In3AlO6 (R-3) (R3 ordering, 12% unlike pairs) was studied in RPBE (remark: doubtful: it includes the strain energy of another functional's geometry), where its energy of formation equals -1.7 eV per atom.
Within PET-OMat-S (machine-learned potential), Si4Sb3Br3 (P21/m) (remark: doubtful: it includes the strain energy of another functional's geometry) is found to have an energy of formation of 0.0 eV per atom.
ZrTiSi4 (C2/m) was studied in DFT-LDA, where its energy of formation equals -0.7 eV per atom.
Within DFT (PBE), Ca3ZnO4 (R-3m) is found to have an energy of formation of -2.5 eV per atom.
Within DFT (PBE), Sc3InGa2N6 (Cm) (remark: doubtful: it includes the strain energy of another functional's geometry) is found to have an energy of formation of -0.9 eV per atom.
B4N3P (P-6m2) was studied in PET-OMat-S+D3(BJ) (machine-learned potential), where its energy of formation equals -0.3 eV per atom.
Within PET-OMAD-S (machine-learned potential), SnPbSeTe (R3m) (remark: doubtful: it includes the strain energy of another functional's geometry) is found to have an energy of formation of -0.4 eV per atom.
SiGe (P63/mmc) was studied in revTPSS, where its energy of formation equals 0.3 eV per atom.
Within vdW-DF-C09, Pt4GeSi3 (R3m) is found to have an energy of formation of -0.5 eV per atom.
Within DFT-LDA, RuCoB2 (P21/m) (remark: doubtful: it includes the strain energy of another functional's geometry) is found to have an energy of formation of -0.3 eV per atom.
Within PET-OMAD-S (machine-learned potential), HfTi7N8 (P2/m) is found to have an energy of formation of -1.9 eV per atom.
RbCa2AsSe (I-4m2) was studied in r2SCAN meta-GGA, where its energy of formation equals -1.2 eV per atom.
Within rev-vdW-DF2, β-SnSe (Cmcm) is found to have an energy of formation of -0.5 eV per atom. Measurements on it find a formation enthalpy of -94.5 kJ/mol (β, 298 K).
6H-SiC (P63mc) was studied in PET-OMat-S (machine-learned potential) (remark: doubtful: it includes the strain energy of another functional's geometry), where its energy of formation equals -0.3 eV per atom. When SiC (P63mc) is measured, the formation enthalpy is -65.2 kJ/mol (6H, 298 K).
CuSnO2 (P4mm) was studied in RPBE (remark: doubtful: it includes the strain energy of another functional's geometry), where its energy of formation equals -0.7 eV per atom.
VW3Ge4Si4 (Imm2) was studied in MACE-MPA-0 (machine-learned potential), where its energy of formation equals -0.2 eV per atom.
Within PET-MAD-S 1.6 (machine-learned potential), SbBP2 (P3m1) is found to have an energy of formation of 0.1 eV per atom.
In2GaP3 (P3m1) was studied in RPBE (remark: doubtful: it includes the strain energy of another functional's geometry), where its energy of formation equals -0.3 eV per atom.
Within DFT-LDA, Hg3Zn5S8 (P3m1) (remark: doubtful: it includes the strain energy of another functional's geometry) is found to have an energy of formation of -0.6 eV per atom.
AgInAsCl (I212121) was studied in DFT-LDA (remark: doubtful: it includes the strain energy of another functional's geometry), where its energy of formation equals -0.3 eV per atom.
CrVS2Se2 (P3m1) was studied in r2SCAN+rVV10, where its energy of formation equals -0.8 eV per atom.
LaCo2Zn (P63/mmc) was studied in DFT (PBE), where its energy of formation equals -0.1 eV per atom.
Within PET-OMat-S (machine-learned potential), In6AlSb7 (Cm) is found to have an energy of formation of -0.1 eV per atom.
WMo3Se5Te3 (P3m1) was studied in rev-vdW-DF2, where its energy of formation equals -0.5 eV per atom.
Within SevenNet-l3i5 (machine-learned potential), MnCu7Sb4 (Amm2) is found to have an energy of formation of 0.0 eV per atom.
Na2IBr (P4/mmm) was studied in LAK, where its energy of formation equals -1.7 eV per atom.
Within PET-OMat-S (machine-learned potential), PdNiGe (P63/mmc) is found to have an energy of formation of -0.2 eV per atom.
Within MACE-MPA-0 (machine-learned potential), MgZnGe2O6 (R3) is found to have an energy of formation of -2.0 eV per atom.
WRuP2Cl2 (P-6m2) was studied in DFT-LDA (remark: doubtful: it includes the strain energy of another functional's geometry), where its energy of formation equals -0.2 eV per atom.
Ag2S (Cmcm) (optimized starting from the Cmc2_1 phase) was studied in r2SCAN meta-GGA, where its energy of formation equals -0.1 eV per atom. When Ag2S (α) is measured, the formation enthalpy is -31.31 kJ/mol (298 K).
HSbTe3 (R-3) was studied in PET-OMat-S (machine-learned potential), where its energy of formation equals 0.2 eV per atom.
Within LAK, RhAl3 (R-3m) (remark: doubtful: it includes the strain energy of another functional's geometry) is found to have an energy of formation of -0.4 eV per atom.